| Crystal | Symmetry | Case | Functional | Remark | Result |
|---|---|---|---|---|---|
| Ti + Cr system (two neutral atoms in free space) | - | lowest-energy state found, separate α and β spatial orbitals | scalar-relativistic MP2 | unlike r2SCAN's | N$_{α}$ − N$_{β}$ at R = 1.3 Å 0.00; N$_{α}$ − N$_{β}$ at R = 1.8 Å 0.00 |
| gas-phase reaction MoOCl4 + H2O → MoOCl3(OH) + HCl | - | - | r2SCAN-D4//PBE0-D3(BJ) | not checked against measurements; the barrier from the reactants' complex may be much higher | apparent enthalpy barrier of the single step at 298 K, relative to infinitely separated reactants 14.5 kJ mol⁻¹ |
| hydroxylated α-cristobalite SiO$_{2}$(101) (single silanols, 4.9 OH/nm²) | - | band of the Zr-Cl stretch of Cl bonded to Zr (mixed with the skeletal bend at Hf bonded to five O; one mode per cell) at the reacting site after the step Hf-O-H* + ZrCl4 → Hf-O-ZrCl3* + HCl (earlier: HfCl4 binds at O-H and loses Cl as HCl, then H2O replaces the grafted group's Cl with OH, releasing HCl (three times)), 1.6 nm² supercell | GGA-PBEsol | such values missed their lab check in r2SCAN+rVV10; the product may have lower forms; less sure, as it couples to atoms that were held | ω$_{harm}$ 300 cm⁻¹ |
| BaIr$_{2}$In$_{9}$ | P6/mmm | r2SCAN-optimized geometry | r2SCAN + SOC | - | average Fermi velocity 6.44 ×10⁵ m/s |
| NbO(OH)₂-NHNbO(OH)₂ + HF/H₃O⁺ reaction (aq, Nb–N cleavage, cluster model of oxidized Nb nitride surface) | - | 3 further explicit waters, etchant at 1 mol/L, its parts already together, a path on which the metal first binds the new group | r2SCAN-D4/SMD//B3LYP-D4 | this method missed its lab check; includes the metal's uptake of water; the metal may hold too few waters; forms with a further bridge, which can be much lower, were left out | ΔG of the reactant complex vs. separated reactants (25 °C) -64.9 kJ mol⁻¹; activation free energy ΔG‡ from the isolated reactants to TS1 at 25 °C (H transfer with formation of the Nb-F bond) -55.3 kJ mol⁻¹; Gibbs free energy of the intermediate (bond intact, new non-water ligand on the metal) relative to the separated reactants at 25 °C -110.4 kJ mol⁻¹; ΔG(isolated reactants → transition state 2) for cleavage of the Nb–N bond at 25 °C -70.1 kJ mol⁻¹; relative free energy of the product complex (PC) at 25 °C, with the sum of the isolated reactants set to zero -171.6 kJ mol⁻¹ |
| bare Ru(0001) surface | - | reaction HfCl4 → HfCl3* + Cl* at a full inhibitor layer of iodoethane (bound by EtI → C2H4* + I* + ½ H2; 2.5 per nm²), lateral cell area 1.57 nm², under 10 Pa of gas | transition-state theory on rev-vdW-DF2//r2SCAN+rVV10 | not checked against measurements; an unconfirmed saddle; the inhibitors move aside, over an unknown barrier; with estimated vibrations | Arrhenius activation energy of the reaction from the adsorbed state at 250 °C 0.90 eV; log10 of the forward rate constant from the adsorbed state (s⁻¹) at 250 °C 4.4; log10 of the backward rate constant (s⁻¹) at 250 °C 3.3; lg(r$_{f}$ / s⁻¹) per site, reverse reaction excluded, T = 250 °C -6.5 |
| an O vacancy near the interface of amorphous HfO2 on amorphous SiO2 | - | 5.5 Å into the amorphous HfO2 from interface 1, total charge 0, reaction: the O vacancy + H2 → 2 H on its cations | HSE06 + transition-state theory with a kT/h prefactor | one path at one site in one model; not checked against measurements | log10(k$_{reverse}$ [s⁻¹]) at 125 °C, incl. ZPE -15.4; log10(k$_{reverse}$ [s⁻¹]) at 400 °C, incl. ZPE -3.6 |
| gas-phase reaction [MoOF4]2 → 2 MoOF4 | - | - | ωB97M(2)//PBE0-D3(BJ) | not checked against measurements | Δ$_{diss}$H(298 K) 65.8 kJ mol⁻¹ |
| beta-Si$_{3}$N$_{4}$ | P6$_{3}$/m | nearest-neighbor $\mathrm{C_{N}}$–$\mathrm{O_{i}}$ pair, charge 0, Cs symmetry, atom: the defect's C, with 1 O and 3 Si as neighbours | RPBE at r2SCAN's lattice | - | Einstein frequency along the stiffest axis (all other atoms fixed) 872 cm⁻¹ |
| LaOsSi$_{3}$ | I4mm | r2SCAN-optimized geometry | GGA-PBEsol | - | average Fermi velocity 5.79 ×10⁵ m/s |
| bare Cu(111) | - | reaction Ru(tmm)(CO)3 → Ru(tmm)(CO)2* + CO* (Ru(tmm)(CO)3 = tricarbonyl(trimethylenemethane)ruthenium) at a full inhibitor layer of 1,3-dimethylimidazol-2-ylidene (bound by IMe → C5H7N2* + ½ H2; 3.4 per nm²), 1.48 nm² cell, gas at 10 Pa | transition-state theory on r2SCAN+rVV10 | not checked against measurements; an unconfirmed saddle; with estimated vibrations | Arrhenius activation energy of the reaction from the adsorbed state at 250 °C 1.66 eV; log10(A / s⁻¹) for the reaction from the adsorbed state at 250 °C 13.0; log10 of the forward rate constant from the adsorbed state (s⁻¹) at 250 °C -3.0; log10 of the backward rate constant (s⁻¹) at 250 °C -2.3; log10 of the reaction probability per impingement at T = 250 °C -17.0 |
| wurtzite GaN with Mg on 4.17% of the cation sites and Ta on 2.08% of the cation sites | - | stress-free, one quasi-random Ga45Mg2TaN48 cell | r2SCAN+rVV10 | - | cell volume divided by the number of cation sites 22.85 Å3; c/a lattice parameter ratio 1.624; mean u parameter 0.3774 |
| gas-phase reaction SnCl3(NHEt) → SnHCl3 + HN=CHMe | - | - | ωB97M(2)//PBE0-D3(BJ) | not checked against measurements | reaction enthalpy change, ΔH$_{rxn}$ (298 K) 98.0 kJ mol⁻¹ |
| InGaZnO4 | P2/m | interstitial N, Ga and Zn ordered in rows, charge +3, atom: In with 6 O at 2.09 to 2.37 Å and 1 N at 2.33 Å, 2.3 Å from the defect | HSE06 ΔSCF on r2SCAN geometries | such values missed their lab check, which had only other elements | In 3d binding energy shift with respect to the corresponding site in the pristine bulk 1.02 eV; In 3d XPS chemical shift vs. the mean of all indium sites in the defect-free crystal 1.00 eV |
| aqueous [Fe(H3SiO4)(H2O)5]²⁺ | - | octahedral, sextet, ligand bound by 1 O, protonated at O ×3; ligand, in any protonation state: silicate | ωB97M-V/SMD//B3LYP-D4 with no outer waters | - | Fe partial atomic charge (IAO) 1.95 e; H$_{3}$SiO$_{4}$ ligand charge (IAO) -0.51 e; ⟨q$_{IAO}$⟩ of the H₂O ligands 0.11 e; maximum hydrogen IAO charge 0.451 e; Fe spin population 4.34 |
| amorphous oxide of Ga and Zn in the atomic ratio 1:5 | - | Zn atom (neighbours O at 1.95, 2.00, 2.01 and 2.02 Å; nearest metal Ga at 2.84 Å; 4.79 Å from the defect) at an O vacancy (charge +1; the missing O was bonded to 1 Ga and 2 Zn; nearest metals Ga at 1.7 Å, Zn at 1.9 Å, Zn at 2.3 Å, Zn at 3.3 Å and Zn at 3.6 Å) | r²SCAN | a learned potential made the glass; the structure isn't a minimum in HSE06; this form is never the stable one in HSE06 | atomic s spin population ρ$_{s}$ in the PAW sphere 0.002 electrons; atomic p spin population (PAW sphere) 0.002 electrons; d-projected spin population within the atomic PAW sphere 0.002 electrons |
| a free-standing (100) film of 6 cation layers cut from β (C2/m) Ga2O3 | - | indexed on a 12.2 × 3.0 × 5.8 Å cell, 2×1 cell, with 2 HCl taken up on each face per 35 Å² cell | r2SCAN+rVV10 | not checked against measurements | ⟨d(Cl–cation)⟩ for surface Cl bound to 1 cation 2.33 Å; mean Bader charge on surface chlorine atoms coordinated to 1 cation -0.66 e; average metal–chlorine bond distance for surface Cl bonded to 3 cations 2.53 Å; average Bader charge of 3-fold coordinated surface Cl -0.60 e; average metal–oxygen bond distance for surface O bonded to 3 cations 1.88 Å; average Bader charge of 3-fold coordinated surface O -1.28 e |
| the reaction Ni(Cp)* → Ni* + (Cp)* on Al/Ni-terminated NiAl(110) | - | - | harmonic transition-state theory on r2SCAN+rVV10//rev-vdW-DF2 | the same calculation in rev-vdW-DF2 missed its lab check on barriers | log10 of the forward rate constant in s⁻¹ at 200 °C -7.4; log10 of the forward rate constant in s⁻¹ at 300 °C -3.9; log10 of the forward rate constant in s⁻¹ at 400 °C -1.4; base-10 logarithm of the per-site reverse rate constant in s⁻¹ at 300 °C and unit coverages 9.2 |
| N_O defect in a-In-Zn-O (In/Zn = 1/3) | - | fourfold O site in the pristine host with Zn at 2.02 Å and In at 2.11, 2.11 and 2.45 Å, E$_{F}$ = E$_{C}$, ½N$_{2}$ and ½O$_{2}$ as references | DD-PBE0 | a learned potential made the glass; not checked against measurements, and a related check on crystals missed; a single hole may be bound too weakly; one site in one model | charged-state formation energy (q = 0) 4.59 eV |
| IrAl-on-IrAl(110) thermal ALD (Al/Ir-terminated starting surface, IrH(PF$_{3}$)$_{4}$ pulse then Al(C$_{2}$H$_{5}$)$_{3}$ pulse) | - | doses: 10 Pa for 2 s then 100 Pa for 10 s, with 5 s purges | a mean-field microkinetic model on rev-vdW-DF2 (worse than guessing on published processes) | this model missed its lab check; growth from the precursor alone may be false; no growth of IrAl, with solid C favoured; that may be false, as this functional puts deposition too far uphill | net Al GPC at 100 °C 0.00 atoms/nm²; net Ir GPC at 100 °C 0.00 atoms/nm²; net Al GPC at 300 °C 0.00 atoms/nm²; net Ir GPC at 300 °C 0.00 atoms/nm² |
| cubic Sc2O3 | Ia-3 | Cr on Sc's site, on the 8a site with 6 O neighbours at a mean 2.12 Å | r2SCAN with HSE06 band edges | the carriers may be the host's own; a charge may not be stable; this method missed its lab check | most positive stable charge state 3 e |
| Si(110) slab with H atoms on the remaining surface sites | - | band of the scissor of NH2 bonded to Si (one mode per cell) at the reacting site after the step NH3(g) → NH2* + H* (at two bonded surface atoms (bare Si and bare Si)), 1.3 nm² supercell | r2SCAN+rVV10 | not checked against measurements; this method's intensities are noisy on Si and Ge, and weak ones by twofold or more; the product may have lower forms | surface-normal component of the infrared intensity per cell 8.1 km/mol |
| gas-phase dissociative ionization e⁻ + AlMe(SH) → AlMe⁺ + SH + 2 e⁻ | - | - | CCSD(T)//ωB97X-D3(BJ) | not checked against measurements | reaction threshold energy from thermochemistry at 0 K 10.36 eV |
| gas-phase formation of Zn(SiH$_{3}$)(CH$_{3}$) and SiH$_{3}$CH$_{3}$ from Zn(CH$_{3}$)$_{2}$ and Si$_{2}$H$_{6}$ by silylation | - | - | ωB97X-D3(BJ) | - | singlet TS entropy relative to isolated reactants (T = 298 K, p = 1 bar) -152.7 J/(mol K); ΔE$_{ZPE}$ (singlet TS minus separated reactants) 8.7 kJ mol⁻¹ |
| c-BN | - | nearest-neighbor $\mathrm{C_{N}}$–$\mathrm{O_{N}}$ pair, most stable configuration of each charge state | r²SCAN | not checked against measurements | relaxation volume for q = +1, E$_{F}$ at the VBM 2.5 Å3; ΔV$_{rel}$ (q = +1, E$_{F}$ = E$_{C}$) 3.0 Å3; (dE_f/dε_∥)_min over orientations, (001) biaxial strain, tension positive, q = +1, E$_{F}$ = E$_{VBM}$ -122 meV/%; maximum dE_f/dε over defect orientations for biaxial tensile strain in the (001) plane, q = +1, E$_{F}$ at the VBM -55 meV/%; strain derivative of the defect formation energy for uniaxial stress along [110] (tensile strain positive), charge state +1, E$_{F}$ at the VBM, minimum over defect orientations -68 meV/%; maximum strain derivative of the defect formation energy over orientations, uniaxial tension along [110], charge state +1, Fermi level at the VBM -2 meV/% |
| freestanding Hf$_{0.5}$Zr$_{0.5}$O$_{2}$ membrane with (100) faces and 16 cation layers, derived from the tetragonal P42/nmc polymorph | - | pristine surface, alternating planes of hafnium and zirconium, indexed using lattice parameters 3.6, 3.6 and 5.2 Å | r2SCAN+rVV10 | this method missed its lab check | deviation of the cation interplanar spacing d_1,2 from its bulk value (planes indexed from the surface, averaged over the two film surfaces) -33.0 %; deviation of the cation interplanar spacing d_2,3 from its bulk value (planes indexed from the surface, averaged over the two film surfaces) 33.3 %; deviation of the cation interplanar spacing d_3,4 from its bulk value (planes indexed from the surface, averaged over the two film surfaces) -18.8 %; deviation of the cation interplanar spacing d_4,5 from its bulk value (planes indexed from the surface, averaged over the two film surfaces) 15.3 %; deviation of the cation interplanar spacing d_5,6 from its bulk value (planes indexed from the surface, averaged over the two film surfaces) -9.0 %; deviation of the cation interplanar spacing d_6,7 from its bulk value (planes indexed from the surface, averaged over the two film surfaces) 6.7 % |
| Au | Fm-3m | Cr on Au's site at the coherent twin boundary on (111) | PBEsol on r2SCAN geometries | not checked against measurements | segregation energy at the site closest to the fault plane (negative = bound) 0.040 eV; ΔE$_{seg}$ (most favorable site near the fault, negative = segregation favored) 0.011 eV |
| Si$_{44}$N$_{62}$H$_{26}$ model of a-SiN:H with 20% hydrogen content | - | reaction Si-H + NH3 → Si-NH2 + H2 of one molecule with one Si-H bond, single 1.48 Å bond chosen as typical, d(Si–H) = 1.48 Å and d(Si–N) = 1.73, 1.74, 1.81 Å at the attacked Si, leaving H coordinated to 1 Si | PBE0-D3(BJ) on r2SCAN+rVV10 geometries | the same calculation in r2SCAN+rVV10 missed its lab check on reaction energies; the glass is a bond-switching model; includes a lasting rearrangement of the glass | reaction energy (relative to the gas-phase molecule and pristine glass, by-product in the gas phase, negative if exothermic) -0.34 eV |
| the reaction MoO2Br2* → MoOBr2* + O* on Si-terminated Mo3Si(110) | - | - | RPBE//rev-vdW-DF2 | this method puts whole depositions too far uphill | reaction energy with each species adsorbed separately 0.00 eV |
| the gas-phase reaction Al(NH2)3 → Al(NH2)2 + NH2 | - | - | ωB97M-V//PBE0-D3(BJ) | not checked against measurements; a structure keeps a stray imaginary mode | reaction enthalpy for bond cleavage at 298 K 459.1 kJ mol⁻¹; ΔG (298 K, 1 bar) 410 kJ mol⁻¹; ΔG (500 K, 1 bar) 377 kJ mol⁻¹; ΔG (700 K, 1 bar) 345 kJ mol⁻¹ |
| Mo | Im$\bar{3}$m | hop of a single Sb impurity into an adjacent Mo vacancy, d = 2.73 Å, Δ(x, y, z) = (0.5, 0.5, 0.5) in fractional coordinates | RPBE | not checked against measurements | forward hop barrier 0.50 eV |
| isolated Ti adatom on an unsupported 1T-HfS$_{2}$ monolayer | - | - | rev-vdW-DF2 | a further charge may be stable | favoured charge state q for E$_{F}$ in the middle of the gap 1 e |